DFT results

According to r2SCAN + a Boltzmann size-effect model, η2-CuAl ((011) surface orientation, in-plane transport direction orthogonal to [011̄], no grain boundaries, purely diffuse surface scattering) (remark: not checked against measurements; its bulk resistivity comes from a calculation that missed its lab check) has a ρ_film (5 nm, 295 K) of 23.7 μΩ cm, a ρ_film (10 nm, 295 K) of 15.1 μΩ cm and a ρ_film (20 nm, 295 K) of 10.5 μΩ cm.

At the r2SCAN+rVV10 level, a free-standing (110) film of 4 cation layers cut from non-polar orthorhombic (Pbcn) HfO2 (indexed on a 4.9 × 5.7 × 5.2 Å cell, bare) (remark: not checked against measurements) shows a mean Bader charge of the cations in cation layer 1, counted inward from the surface and averaged over the two faces of 2.61 e and a mean Bader charge of the cations in cation layer 2, counted inward from the surface and averaged over the two faces of 2.67 e.

At the r2SCAN+rVV10 level, polar orthorhombic (Pca21) HfO2 with Ba on 3.12% of the cation sites and compensating vacancies on 1.56% of the O sites ((001) film at +1% biaxial strain, one quasi-random Hf31BaO63 cell, uniform polarization reversal with oxygen crossing the cation planes, through Pbcm) shows a mean anion travel with respect to the cation sublattice of 0.684 Å and a path-averaged effective charge of an anion of -2.08 e.

At the ωB97M-V/SMD//B3LYP-D4 level, the aqueous cleavage of the Si-O bond of Si(CH3)-O at a corner of the cage Si4O6, whose other corners bear H (a cluster model of a low-k organosilicate) by acid hydrolysis with H3O⁺ (3 additional explicit water molecules, 1 M etchant, direct pathway without adduct formation) (remark: this method missed its lab check; probably too high, as the hydronium must stay beside the bond) shows a ΔE_el(separated reactants → reactant complex) of -30.0 kJ/mol, an electronic energy of the transition state relative to the separated reactants (Si-O forms, Si-O breaks and 2 H transfers) of 27.4 kJ/mol and an electronic energy change from the isolated reactants to the product complex of -77.3 kJ/mol.

At the PBE0-D3(BJ) on r2SCAN+rVV10 geometries level, the reaction Al-O + H2O → Al-OH + H-O of one molecule with one Al-O bond in Al₂O₃ glass (attack at the Al of one AlO4 unit, 1.79 Å bond taken as typical, leaving O shared by 3 Al at 125° and 134° to this bond) (remark: a learned potential made the glass) shows a calculated band gap at Γ of the host cell before the molecule is added of 6.29 eV and a calculated supercell band gap at Γ with the unreacted molecule nearby of 6.33 eV.

At the HSE06 on r2SCAN+rVV10 geometries level, a 5-layer stack of WS2 in AbA BcB CaC AcA BaB stacking (stacking listed bottom to top, anions in uppercase) (remark: not checked against measurements) shows a calculated E_g of 1.65 eV.

At the B2GP-PLYP-D3(BJ)//ωB97X-D3(BJ) level, the gas-phase dissociative electron attachment e⁻ + AsH2(tBu) → AsH2 + tBu⁻ (remark: not checked against measurements) shows a 0 K thermochemical limit for the reaction of 2.52 eV.

According to PBEsol, a rutile (001) TiO₂/GeO₂ SL (repeated bilayer of 5 and 1 cation planes, free of stress, C2/m structure, ideal rutile basis ordered so that a ≤ b, constant-strain monodomain values at 0 K) (remark: the same calculation in r2SCAN+rVV10 missed its lab check; undoped rutile TiO2 comes out much too soft) has a lowest principal static k-value of 114, a principal static dielectric constant ε_2 (ε_1 ≤ ε_2 ≤ ε_3) of 170 and a largest principal component of the total (electronic + ionic) static dielectric tensor of 210.

At the r2SCAN+rVV10 level, tetragonal (P42/nmc) HfO2 with Sc on 18.8% of the cation sites and compensating vacancies on 4.69% of the O sites (stress-free, one quasi-random Hf26Sc6O61 cell) (remark: this method missed its lab check; the tetragonal cell is distorted, and is tetragonal only on average; nearer to cubic than to tetragonal) shows an orientationally averaged static dielectric constant, clamped cell of 23.6, a smallest principal static relative permittivity, strain-clamped of 21.8, an intermediate principal static κ at fixed strain of 23.3 and a largest principal static dielectric constant at fixed strain of 25.8.

According to DD-PBE0, incorporated water (one molecule, as H2O or two hydroxyls) in low-density InGaZnO₄ glass (ρ = 4.75 g·cm⁻³) (averaged over sites bordering voids) (remark: a learned potential made the glass; not checked against measurements, and a related check on crystals missed) has an energy of the dissociated state (two OH groups) relative to the molecular state of -0.49 eV.

At the r2SCAN level, vacancy-mediated migration of hafnium in tetragonal CuAl₂ (copper dialuminide) [I4/mcm] (replacing aluminum, paired with a vacancy on the Al sublattice, rich limits from elemental solids or vacancy formation energy falling to zero, secondary compounds ignored) (remark: this method missed its lab check; diffusion in real samples may be far faster) shows an activation energy for diffusion including vacancy formation in the copper-rich limit of 1.76 eV and an activation energy for diffusion including vacancy formation in the aluminum-rich limit of 2.00 eV.

At the harmonic transition-state theory on rev-vdW-DF2 level, the bond scission step MoO₂NCl* → MoO₂Cl* + N* on the Mo/N-terminated (001) facet of β-Mo₂N (remark: this method missed its lab check on barriers) shows a log10 of the forward rate constant in s⁻¹ at 200 °C of 4.0, a log10 of the forward rate constant in s⁻¹ at 300 °C of 5.6, a log10 of the forward rate constant in s⁻¹ at 400 °C of 6.8 and a log₁₀(k_−1/s⁻¹), reverse step, per site with θ = 1 for each reacting adsorbate, T = 300 °C of 2.1.